Relaxed structures from a DFT study of ZrN (Fm-3m); in compression along [110]

They can include metastable forms, forms that only their symmetry keeps from distorting, and reference structures, such as a clean host or a free molecule. Many lattices were held, and may come from another functional.

The crystal (ZrN), relaxed in r2SCAN with its compressive strain held at 0.8% and its other strains free:
{"group": "Immm", "cell": {"a": 3.217, "b": 3.254, "c": 4.591}, "sites": [["N", "2c", 0, 0, 0.5], ["Zr", "2a", 0, 0, 0]]}

The crystal (ZrN), relaxed in r2SCAN with its compressive strain held at 2% and its other strains free:
{"group": "Immm", "cell": {"a": 3.178, "b": 3.27, "c": 4.598}, "sites": [["N", "2c", 0, 0, 0.5], ["Zr", "2a", 0, 0, 0]]}

The crystal (ZrN), relaxed in r2SCAN with its compressive strain held at 4% and its other strains free:
{"group": "Immm", "cell": {"a": 3.113, "b": 3.3, "c": 4.609}, "sites": [["N", "2c", 0, 0, 0.5], ["Zr", "2a", 0, 0, 0]]}

The crystal (ZrN), relaxed in r2SCAN with its compressive strain held at 6% and its other strains free:
{"group": "Immm", "cell": {"a": 3.048, "b": 3.331, "c": 4.616}, "sites": [["N", "2c", 0, 0, 0.5], ["Zr", "2a", 0, 0, 0]]}

The crystal (ZrN), relaxed in r2SCAN with its compressive strain held at 8% and its other strains free:
{"group": "Immm", "cell": {"a": 2.983, "b": 3.363, "c": 4.618}, "sites": [["N", "2c", 0, 0, 0.5], ["Zr", "2a", 0, 0, 0]]}

The crystal (ZrN), relaxed in r2SCAN with its compressive strain held at 10% and its other strains free:
{"group": "Immm", "cell": {"a": 2.919, "b": 3.399, "c": 4.618}, "sites": [["N", "2c", 0, 0, 0.5], ["Zr", "2a", 0, 0, 0]]}

The crystal (ZrN), relaxed in r2SCAN with its compressive strain held at 12% and its other strains free:
{"group": "Immm", "cell": {"a": 2.854, "b": 3.436, "c": 4.62}, "sites": [["N", "2c", 0, 0, 0.5], ["Zr", "2a", 0, 0, 0]]}

The crystal (ZrN), relaxed in r2SCAN with its compressive strain held at 14% and its other strains free:
{"group": "Immm", "cell": {"a": 2.789, "b": 3.473, "c": 4.623}, "sites": [["N", "2c", 0, 0, 0.5], ["Zr", "2a", 0, 0, 0]]}

The crystal (ZrN), relaxed in r2SCAN with its compressive strain held at 16% and its other strains free:
{"group": "Immm", "cell": {"a": 2.724, "b": 3.523, "c": 4.61}, "sites": [["N", "2c", 0, 0, 0.5], ["Zr", "2a", 0, 0, 0]]}

The crystal (ZrN), relaxed in r2SCAN with its compressive strain held at 18% and its other strains free:
{"group": "Immm", "cell": {"a": 2.659, "b": 3.584, "c": 4.593}, "sites": [["N", "2c", 0, 0, 0.5], ["Zr", "2a", 0, 0, 0]]}

The crystal (ZrN), relaxed in r2SCAN with its compressive strain held at 20% and its other strains free:
{"group": "Immm", "cell": {"a": 2.594, "b": 3.64, "c": 4.579}, "sites": [["N", "2c", 0, 0, 0.5], ["Zr", "2a", 0, 0, 0]]}

The crystal (ZrN), relaxed in r2SCAN with its compressive strain held at 22% and its other strains free:
{"group": "Immm", "cell": {"a": 2.529, "b": 3.693, "c": 4.569}, "sites": [["N", "2c", 0, 0, 0.5], ["Zr", "2a", 0, 0, 0]]}

The crystal (ZrN), relaxed in r2SCAN with its compressive strain held at 24% and its other strains free:
{"group": "Immm", "cell": {"a": 2.465, "b": 3.736, "c": 4.583}, "sites": [["N", "2c", 0, 0, 0.5], ["Zr", "2a", 0, 0, 0]]}

The crystal (ZrN), relaxed in r2SCAN with its compressive strain held at 26% and its other strains free:
{"group": "Immm", "cell": {"a": 2.4, "b": 3.789, "c": 4.624}, "sites": [["N", "2c", 0, 0, 0.5], ["Zr", "2a", 0, 0, 0]]}

The crystal (ZrN), relaxed in r2SCAN with its compressive strain held at 28% and its other strains free:
{"group": "Immm", "cell": {"a": 2.335, "b": 3.847, "c": 4.66}, "sites": [["N", "2c", 0, 0, 0.5], ["Zr", "2a", 0, 0, 0]]}

The crystal (ZrN), relaxed in r2SCAN with its compressive strain held at 30% and its other strains free:
{"group": "Immm", "cell": {"a": 2.27, "b": 3.924, "c": 4.706}, "sites": [["N", "2c", 0, 0, 0.5], ["Zr", "2a", 0, 0, 0]]}

The crystal (ZrN), relaxed in r2SCAN with its compressive strain held at 29% and its other strains free:
{"group": "Immm", "cell": {"a": 2.302, "b": 3.888, "c": 4.682}, "sites": [["N", "2c", 0, 0, 0.5], ["Zr", "2a", 0, 0, 0]]}

The crystal (ZrN), relaxed in r2SCAN with its compressive strain held at 28.5% and its other strains free:
{"group": "Immm", "cell": {"a": 2.319, "b": 3.874, "c": 4.675}, "sites": [["N", "2c", 0, 0, 0.5], ["Zr", "2a", 0, 0, 0]]}

The crystal (ZrN), relaxed in PBEsol with its compressive strain held at 0.8% and its other strains free:
{"group": "Immm", "cell": {"a": 3.194, "b": 3.231, "c": 4.557}, "sites": [["N", "2c", 0, 0, 0.5], ["Zr", "2a", 0, 0, 0]]}

The crystal (ZrN), relaxed in PBEsol with its compressive strain held at 2% and its other strains free:
{"group": "Immm", "cell": {"a": 3.155, "b": 3.249, "c": 4.564}, "sites": [["N", "2c", 0, 0, 0.5], ["Zr", "2a", 0, 0, 0]]}

The crystal (ZrN), relaxed in PBEsol with its compressive strain held at 4% and its other strains free:
{"group": "Immm", "cell": {"a": 3.091, "b": 3.28, "c": 4.572}, "sites": [["N", "2c", 0, 0, 0.5], ["Zr", "2a", 0, 0, 0]]}

The crystal (ZrN), relaxed in PBEsol with its compressive strain held at 6% and its other strains free:
{"group": "Immm", "cell": {"a": 3.027, "b": 3.312, "c": 4.577}, "sites": [["N", "2c", 0, 0, 0.5], ["Zr", "2a", 0, 0, 0]]}

The crystal (ZrN), relaxed in PBEsol with its compressive strain held at 8% and its other strains free:
{"group": "Immm", "cell": {"a": 2.962, "b": 3.346, "c": 4.579}, "sites": [["N", "2c", 0, 0, 0.5], ["Zr", "2a", 0, 0, 0]]}

The crystal (ZrN), relaxed in PBEsol with its compressive strain held at 10% and its other strains free:
{"group": "Immm", "cell": {"a": 2.898, "b": 3.383, "c": 4.578}, "sites": [["N", "2c", 0, 0, 0.5], ["Zr", "2a", 0, 0, 0]]}

The crystal (ZrN), relaxed in PBEsol with its compressive strain held at 12% and its other strains free:
{"group": "Immm", "cell": {"a": 2.833, "b": 3.419, "c": 4.58}, "sites": [["N", "2c", 0, 0, 0.5], ["Zr", "2a", 0, 0, 0]]}

The crystal (ZrN), relaxed in PBEsol with its compressive strain held at 14% and its other strains free:
{"group": "Immm", "cell": {"a": 2.769, "b": 3.459, "c": 4.58}, "sites": [["N", "2c", 0, 0, 0.5], ["Zr", "2a", 0, 0, 0]]}

The crystal (ZrN), relaxed in PBEsol with its compressive strain held at 16% and its other strains free:
{"group": "Immm", "cell": {"a": 2.705, "b": 3.508, "c": 4.566}, "sites": [["N", "2c", 0, 0, 0.5], ["Zr", "2a", 0, 0, 0]]}

The crystal (ZrN), relaxed in PBEsol with its compressive strain held at 18% and its other strains free:
{"group": "Immm", "cell": {"a": 2.64, "b": 3.559, "c": 4.554}, "sites": [["N", "2c", 0, 0, 0.5], ["Zr", "2a", 0, 0, 0]]}

The crystal (ZrN), relaxed in PBEsol with its compressive strain held at 20% and its other strains free:
{"group": "Immm", "cell": {"a": 2.576, "b": 3.625, "c": 4.54}, "sites": [["N", "2c", 0, 0, 0.5], ["Zr", "2a", 0, 0, 0]]}

The crystal (ZrN), relaxed in PBEsol with its compressive strain held at 22% and its other strains free:
{"group": "Immm", "cell": {"a": 2.511, "b": 3.674, "c": 4.541}, "sites": [["N", "2c", 0, 0, 0.5], ["Zr", "2a", 0, 0, 0]]}

The crystal (ZrN), relaxed in PBEsol with its compressive strain held at 24% and its other strains free:
{"group": "Immm", "cell": {"a": 2.447, "b": 3.724, "c": 4.558}, "sites": [["N", "2c", 0, 0, 0.5], ["Zr", "2a", 0, 0, 0]]}

The crystal (ZrN), relaxed in PBEsol with its compressive strain held at 26% and its other strains free:
{"group": "Immm", "cell": {"a": 2.383, "b": 3.772, "c": 4.597}, "sites": [["N", "2c", 0, 0, 0.5], ["Zr", "2a", 0, 0, 0]]}

The crystal (ZrN), relaxed in PBEsol with its compressive strain held at 28% and its other strains free:
{"group": "Immm", "cell": {"a": 2.318, "b": 3.836, "c": 4.62}, "sites": [["N", "2c", 0, 0, 0.5], ["Zr", "2a", 0, 0, 0]]}

The crystal (ZrN), relaxed in PBEsol with its compressive strain held at 30% and its other strains free:
{"group": "Immm", "cell": {"a": 2.254, "b": 3.902, "c": 4.654}, "sites": [["N", "2c", 0, 0, 0.5], ["Zr", "2a", 0, 0, 0]]}

The crystal (ZrN), relaxed in PBEsol with its compressive strain held at 29% and its other strains free:
{"group": "Immm", "cell": {"a": 2.286, "b": 3.872, "c": 4.638}, "sites": [["N", "2c", 0, 0, 0.5], ["Zr", "2a", 0, 0, 0]]}

The crystal (ZrN), relaxed in RPBE with its compressive strain held at 0.8% and its other strains free:
{"group": "Immm", "cell": {"a": 3.24, "b": 3.277, "c": 4.624}, "sites": [["N", "2c", 0, 0, 0.5], ["Zr", "2a", 0, 0, 0]]}

The crystal (ZrN), relaxed in RPBE with its compressive strain held at 2% and its other strains free:
{"group": "Immm", "cell": {"a": 3.201, "b": 3.294, "c": 4.632}, "sites": [["N", "2c", 0, 0, 0.5], ["Zr", "2a", 0, 0, 0]]}

The crystal (ZrN), relaxed in RPBE with its compressive strain held at 4% and its other strains free:
{"group": "Immm", "cell": {"a": 3.135, "b": 3.323, "c": 4.643}, "sites": [["N", "2c", 0, 0, 0.5], ["Zr", "2a", 0, 0, 0]]}

The crystal (ZrN), relaxed in RPBE with its compressive strain held at 6% and its other strains free:
{"group": "Immm", "cell": {"a": 3.07, "b": 3.353, "c": 4.649}, "sites": [["N", "2c", 0, 0, 0.5], ["Zr", "2a", 0, 0, 0]]}

The crystal (ZrN), relaxed in RPBE with its compressive strain held at 8% and its other strains free:
{"group": "Immm", "cell": {"a": 3.005, "b": 3.383, "c": 4.652}, "sites": [["N", "2c", 0, 0, 0.5], ["Zr", "2a", 0, 0, 0]]}

The crystal (ZrN), relaxed in RPBE with its compressive strain held at 10% and its other strains free:
{"group": "Immm", "cell": {"a": 2.939, "b": 3.42, "c": 4.653}, "sites": [["N", "2c", 0, 0, 0.5], ["Zr", "2a", 0, 0, 0]]}

The crystal (ZrN), relaxed in RPBE with its compressive strain held at 12% and its other strains free:
{"group": "Immm", "cell": {"a": 2.874, "b": 3.458, "c": 4.654}, "sites": [["N", "2c", 0, 0, 0.5], ["Zr", "2a", 0, 0, 0]]}

The crystal (ZrN), relaxed in RPBE with its compressive strain held at 14% and its other strains free:
{"group": "Immm", "cell": {"a": 2.809, "b": 3.494, "c": 4.657}, "sites": [["N", "2c", 0, 0, 0.5], ["Zr", "2a", 0, 0, 0]]}

The crystal (ZrN), relaxed in RPBE with its compressive strain held at 16% and its other strains free:
{"group": "Immm", "cell": {"a": 2.744, "b": 3.541, "c": 4.646}, "sites": [["N", "2c", 0, 0, 0.5], ["Zr", "2a", 0, 0, 0]]}

The crystal (ZrN), relaxed in RPBE with its compressive strain held at 18% and its other strains free:
{"group": "Immm", "cell": {"a": 2.678, "b": 3.594, "c": 4.63}, "sites": [["N", "2c", 0, 0, 0.5], ["Zr", "2a", 0, 0, 0]]}

The crystal (ZrN), relaxed in RPBE with its compressive strain held at 20% and its other strains free:
{"group": "Immm", "cell": {"a": 2.613, "b": 3.668, "c": 4.611}, "sites": [["N", "2c", 0, 0, 0.5], ["Zr", "2a", 0, 0, 0]]}

The crystal (ZrN), relaxed in RPBE with its compressive strain held at 22% and its other strains free:
{"group": "Immm", "cell": {"a": 2.548, "b": 3.716, "c": 4.608}, "sites": [["N", "2c", 0, 0, 0.5], ["Zr", "2a", 0, 0, 0]]}

The crystal (ZrN), relaxed in RPBE with its compressive strain held at 24% and its other strains free:
{"group": "Immm", "cell": {"a": 2.482, "b": 3.763, "c": 4.628}, "sites": [["N", "2c", 0, 0, 0.5], ["Zr", "2a", 0, 0, 0]]}

The crystal (ZrN), relaxed in RPBE with its compressive strain held at 26% and its other strains free:
{"group": "Immm", "cell": {"a": 2.417, "b": 3.808, "c": 4.664}, "sites": [["N", "2c", 0, 0, 0.5], ["Zr", "2a", 0, 0, 0]]}

The crystal (ZrN), relaxed in RPBE with its compressive strain held at 28% and its other strains free:
{"group": "Immm", "cell": {"a": 2.352, "b": 3.875, "c": 4.7}, "sites": [["N", "2c", 0, 0, 0.5], ["Zr", "2a", 0, 0, 0]]}

The crystal (ZrN), relaxed in RPBE with its compressive strain held at 30% and its other strains free:
{"group": "Immm", "cell": {"a": 2.286, "b": 3.948, "c": 4.738}, "sites": [["N", "2c", 0, 0, 0.5], ["Zr", "2a", 0, 0, 0]]}

The crystal (ZrN), relaxed in RPBE with its compressive strain held at 29% and its other strains free:
{"group": "Immm", "cell": {"a": 2.319, "b": 3.915, "c": 4.72}, "sites": [["N", "2c", 0, 0, 0.5], ["Zr", "2a", 0, 0, 0]]}
